When F on O's site in amorphous InGaZnO4 of low density (4.75 g/cm³) (at an O site originally bonded to Zn at 2.06 Å, In at 2.07 Å, In at 2.09 Å) is calculated with HSE06 hybrid DFT (remark: a learned potential made the glass; not checked against measurements; one site in one model), the transition level below conduction band (+1/-1) is 0.07 eV.
When the aqueous conversion of [RuF3(OH)3]²⁻ (octahedral, triplet) to [RuF3(OH)3]²⁻ (octahedral, singlet) is calculated with LC-ωPBE-D3(BJ)/SMD//B3LYP-D4 with no outer waters (remark: not checked against measurements), the standard Gibbs energy change at 25 °C is 78.6 kJ/mol.